DFT results

DFT (r2SCAN) predicts that orthorhombic Pu2NiCsS4 (Cmcm) has a barycentre of the filled part of the Pu 5f band referenced to the Fermi energy of -0.94 eV, a S 3p orbital occupancy per atom of 4.6 and a barycentre of the filled part of the S 3p band referenced to the Fermi energy of -3.63 eV.
r²SCAN+rVV10 gives monoclinic SnTiS4 (P2/m) a barycentre of the filled part of the S 3p band referenced to the Fermi energy of -2.46 eV.
r²SCAN+rVV10 gives orthorhombic La6SbP4 (Cmcm) a barycentre of the filled part of the Sb 5p band referenced to the Fermi energy of -2.40 eV, a P 3p orbital occupancy per atom of 3.8 and a barycentre of the filled part of the P 3p band referenced to the Fermi energy of -2.47 eV.
DFT (r2SCAN) predicts that rhombohedral ZrPuAs2 (R-3m) has a barycentre of the filled part of the As 4s band referenced to the Fermi energy of -11.25 eV, an As 4p orbital occupancy per atom of 3.6 and a barycentre of the filled part of the As 4p band referenced to the Fermi energy of -3.33 eV.
DFT (r2SCAN) gives cubic Cu3AsS4 (P-43m) a barycentre of the filled part of the S 3p band referenced to the Fermi energy of -4.33 eV.
DFT (r2SCAN) gives LaMnAs2 (I4/mmm) a barycentre of the filled part of the As 4s band referenced to the Fermi energy of -11.38 eV, an As 4p orbital occupancy per atom of 3.7 and a barycentre of the filled part of the As 4p band referenced to the Fermi energy of -3.49 eV.
r²SCAN+rVV10 predicts that orthorhombic Y4PTe3 (Cmmm) has a barycentre of the filled part of the Te 5p band referenced to the Fermi energy of -4.27 eV.
r²SCAN+rVV10 predicts that monoclinic V2GaTe4 (C2/m) has a barycentre of the filled part of the Te 5s band referenced to the Fermi energy of -11.31 eV, a Te 5p orbital occupancy per atom of 4.4 and a barycentre of the filled part of the Te 5p band referenced to the Fermi energy of -2.90 eV.
DFT (r2SCAN) predicts that Li3PuTi2S6 (C2/m) has a barycentre of the filled part of the S 3p band referenced to the Fermi energy of -3.76 eV.
r²SCAN+rVV10 predicts that orthorhombic Bi3La4As (Cmmm) has a barycentre of the filled part of the Bi 6p band referenced to the Fermi energy of -1.62 eV, an As 4s orbital occupancy per atom of 1.6, a barycentre of the filled part of the As 4s band referenced to the Fermi energy of -9.88 eV, an As 4p orbital occupancy per atom of 3.9 and a barycentre of the filled part of the As 4p band referenced to the Fermi energy of -1.93 eV.
DFT (r2SCAN) predicts that hexagonal NiY2Sb2 (P6_3/mmc) has a barycentre of the filled part of the Sb 5p band referenced to the Fermi energy of -2.92 eV.
r²SCAN+rVV10 gives cubic NpRbS3 (Pm-3m) a barycentre of the filled part of the S 3p band referenced to the Fermi energy of -2.29 eV.
r²SCAN+U+rVV10 gives Co2PuI8 (P-1) a barycentre of the filled part of the I 5p band referenced to the Fermi energy of -1.93 eV.
DFT (r2SCAN) gives monoclinic Nb5SnSe8 (C2/m) a barycentre of the filled part of the Se 4p band referenced to the Fermi energy of -4.07 eV.
r²SCAN+rVV10 gives tetragonal Sn3MgTe4 (P4/mmm) a barycentre of the filled part of the Te 5p band referenced to the Fermi energy of -3.37 eV.
r²SCAN+rVV10 gives monoclinic PdSb3Se6 (P2_1/m) a barycentre of the filled part of the Se 4p band referenced to the Fermi energy of -3.35 eV.
r²SCAN+rVV10 gives monoclinic ordered La4Sb1.5P1.5 (C2) a barycentre of the filled part of the Sb 5p band referenced to the Fermi energy of -2.49 eV, a P 3p orbital occupancy per atom of 3.7 and a barycentre of the filled part of the P 3p band referenced to the Fermi energy of -2.71 eV.
DFT (r2SCAN) predicts that monoclinic MgCuSbSe3 (P2_1/m) has a barycentre of the filled part of the Se 4p band referenced to the Fermi energy of -3.92 eV.
r²SCAN+rVV10 gives monoclinic AuLa6S5 (C2/m) a barycentre of the filled part of the S 3p band referenced to the Fermi energy of -4.47 eV.
r²SCAN+rVV10 predicts that rhombohedral Pu3Cs3SbS8 (R-3m) has a barycentre of the filled part of the Sb 5s band referenced to the Fermi energy of -7.94 eV, a Sb 5p orbital occupancy per atom of 2.2, a S 3p orbital occupancy per atom of 4.7 and a barycentre of the filled part of the S 3p band referenced to the Fermi energy of -2.81 eV.
DFT (r2SCAN) gives orthorhombic TiGaCuSe3 (Cmcm) a barycentre of the filled part of the Ti 3d band referenced to the Fermi energy of -2.94 eV, a Se 4p orbital occupancy per atom of 4.6 and a barycentre of the filled part of the Se 4p band referenced to the Fermi energy of -3.59 eV.
r²SCAN+rVV10 gives orthorhombic Bi2SnIn2Ba (Pmc2_1) a barycentre of the filled part of the Bi 6p band referenced to the Fermi energy of -2.86 eV.
DFT (r2SCAN) predicts that hexagonal AuEuAs (P6_3/mmc) has a barycentre of the filled part of the As 4s band referenced to the Fermi energy of -11.76 eV, an As 4p orbital occupancy per atom of 3.9 and a barycentre of the filled part of the As 4p band referenced to the Fermi energy of -3.61 eV.
DFT (r2SCAN) gives orthorhombic TiInMnS3 (Cmcm) a barycentre of the filled part of the Ti 3d band referenced to the Fermi energy of -2.97 eV, a S 3p orbital occupancy per atom of 4.7 and a barycentre of the filled part of the S 3p band referenced to the Fermi energy of -4.06 eV.
DFT (r2SCAN) gives Na2PaTi2S6 (C2/m) a barycentre of the filled part of the S 3p band referenced to the Fermi energy of -3.82 eV.
DFT (r2SCAN) gives hexagonal ZrHfCSb (P6_3mc) a barycentre of the filled part of the Sb 5s band referenced to the Fermi energy of -9.94 eV, a Sb 5p orbital occupancy per atom of 3.5 and a barycentre of the filled part of the Sb 5p band referenced to the Fermi energy of -3.44 eV.
r²SCAN+rVV10 gives monoclinic RhTe2S6 (C2/m) a barycentre of the filled part of the S 3p band referenced to the Fermi energy of -3.15 eV.
DFT (r2SCAN) predicts that Chevrel phase Mo6InSe8 (R-3) has a barycentre of the filled part of the Se 4p band referenced to the Fermi energy of -3.26 eV.
r²SCAN+rVV10 gives rhombohedral Zr2AsS2 (R-3m) a barycentre of the filled part of the S 3p band referenced to the Fermi energy of -3.69 eV.
r²SCAN+rVV10 gives Pd2GaTe3 (P-3m1) a barycentre of the filled part of the Te 5s band referenced to the Fermi energy of -11.77 eV, a Te 5p orbital occupancy per atom of 4.1 and a barycentre of the filled part of the Te 5p band referenced to the Fermi energy of -3.50 eV.
r²SCAN+U+rVV10 gives triclinic MoAg2KCl8 (P-1) a barycentre of the filled part of the Cl 3p band referenced to the Fermi energy of -2.75 eV.
DFT (r2SCAN) predicts that tetragonal MgLa2CSb (P4/mmm) has a barycentre of the filled part of the Sb 5s band referenced to the Fermi energy of -9.54 eV, a Sb 5p orbital occupancy per atom of 3.8 and a barycentre of the filled part of the Sb 5p band referenced to the Fermi energy of -2.78 eV.